- monoclinic IrSbAs (P2_1/c, No. 14), (001) facet, 11.7 Å film: PET-MAD-S 1.6+D3(BJ) (machine-learned potential) surface energy 1.52 J m-2
- Ca4BiTe2Br (I4/mmm), (100) surface, 12.5 Å film: DFT-HSE06 surface energy 0.32 J m-2
- orthorhombic NbPtSi (Pnma, No. 62), (110) facet, 8.2 Å film: DFT-r2SCAN surface energy 2.33 J m-2
- hexagonal Ti2Si (P6_3/mmc, No. 194), (10-10) facet, 15.2 Å film: DFT (LDA) (remark: doubtful: it includes the strain energy of another functional's geometry) surface energy 2.69 J m-2
- orthorhombic Ag2TeS2Se (Cmc2_1, No. 36), (010) facet, 8.4 Å film: PET-OMAD-S (machine-learned potential) surface energy 0.11 J m-2
- Pt3Cu (P4/mmm), (110) surface, 9.7 Å film: DFT-PBEsol surface energy 2.22 J m-2
- tetragonal Ta3IrRh2 (P4/mmm, No. 123), (101) facet, 5.5 Å film: DFT-HSE06 (remark: doubtful: it includes the strain energy of another functional's geometry) surface energy 2.90 J m-2
- orthorhombic LaIrGe2 (Cmcm, No. 63), (001) facet, 8.7 Å film: DFT-PBEsol surface energy 1.22 J m-2
- tetragonal IrRh2Pt (P4/mmm, No. 123), (110) facet, 9.6 Å film: DFT-PBEsol surface energy 2.87 J m-2
- tetragonal Ba2VO4 (I4/mmm, No. 139), (001) facet, 6.6 Å film: MS0 (remark: doubtful: it includes the strain energy of another functional's geometry) surface energy 0.34 J m-2
- tetragonal TiV2Cr (P4/mmm, No. 123), (110) facet, 8.3 Å film: DFT-HSE06 (remark: doubtful: it includes the strain energy of another functional's geometry) surface energy 2.30 J m-2
- orthorhombic Cu2InSn (Pmmn, No. 59), (001) facet, 7.1 Å film: DFT (LDA) (remark: doubtful: it includes the strain energy of another functional's geometry) surface energy 0.98 J m-2
- hexagonal Ti4NiGaN2 (P-6m2, No. 187), (11-20) facet, 7.4 Å film: r2SCAN+rVV10 (remark: doubtful: it includes the strain energy of another functional's geometry) surface energy 2.37 J m-2
- orthorhombic TiMo6 (Fmmm, No. 69), (010) facet, 11.1 Å film: EAM (force field) surface energy 2.04 J m-2
- Zr2N (P-3m1), (10-10) surface, 8.5 Å film: DFT-HSE06 (remark: doubtful: it includes the strain energy of another functional's geometry) surface energy 2.46 J m-2
- orthorhombic SrMgSn (Pnma, No. 62), (001) facet, 17.5 Å film: DFT-PBEsol surface energy 0.76 J m-2
- monoclinic Mo2Sb3 (C2/m, No. 12), (100) facet, 17.8 Å film: DFT-r2SCAN surface energy 0.60 J m-2
- rhombohedral RbAlSbH (R3m, No. 160), (11-20) facet, 8.7 Å film: DFT-HSE06 surface energy 0.36 J m-2
- trigonal Nb4V2Mo3 (P-3m1, No. 164), (11-20) facet, 4.5 Å film: SevenNet-0 (machine-learned potential) surface energy 2.41 J m-2
- orthorhombic rubidium triiodide (RbI3) (Pnma, No. 62), (001) facet, 14.7 Å film: DFT-HSE06 surface energy 0.06 J m-2
- tetragonal WSi2C3 (I-4m2, No. 119), (100) facet, 9.3 Å film: DFT-r2SCAN surface energy 1.73 J m-2
- tetragonal Sc4CS3 (I4/mmm, No. 139), (100) facet, 7.6 Å film: DFT-HSE06 (remark: doubtful: it includes the strain energy of another functional's geometry) surface energy 0.61 J m-2
- rhombohedral lithium azide (LiN3) (R-3m, No. 166), (11-20) facet, 6.5 Å film: TM (remark: doubtful: it includes the strain energy of another functional's geometry) surface energy 0.27 J m-2
- orthorhombic CaY2Se4 (Imma, No. 74), (110) facet, 8.7 Å film: HSEsol+SOC (remark: doubtful: it includes the strain energy of another functional's geometry) surface energy 0.46 J m-2
- tetragonal Ta2Nb2Ru (I4/mmm, No. 139), (001) facet, 16.3 Å film: r2SCAN+SOC (remark: doubtful: it includes the strain energy of another functional's geometry) surface energy 3.27 J m-2
- monoclinic NbW4 (C2/m, No. 12), (100) facet, 6.5 Å film: r2SCAN+SOC (remark: doubtful: it includes the strain energy of another functional's geometry) surface energy 3.90 J m-2
- hexagonal InCuGa2O4 (P-6m2, No. 187), (11-20) facet, 4.5 Å film: SevenNet-0 (machine-learned potential) surface energy 0.75 J m-2
- orthorhombic Ta8Pt (Fmmm, No. 69), (001) facet, 13.6 Å film: PET-MAD-S 1.6 (machine-learned potential) surface energy 2.84 J m-2
- tetragonal Ta5RhPt4 (P4/mmm, No. 123), (101) facet, 8.3 Å film: DFT-r2SCAN surface energy 2.85 J m-2
- MgZnS2 (Pmc21), (010) surface, 20.3 Å film: sX-LDA (remark: doubtful: it includes the strain energy of another functional's geometry) surface energy 0.67 J m-2
- Pd2CuIn (P3m1), (11-20) surface, 4.4 Å film: DFT-r2SCAN surface energy 1.10 J m-2
- orthorhombic Y6Rh5Cu (Cmmm, No. 65), (010) facet, 21.5 Å film: DFT-HSE06 (remark: doubtful: it includes the strain energy of another functional's geometry) surface energy 1.29 J m-2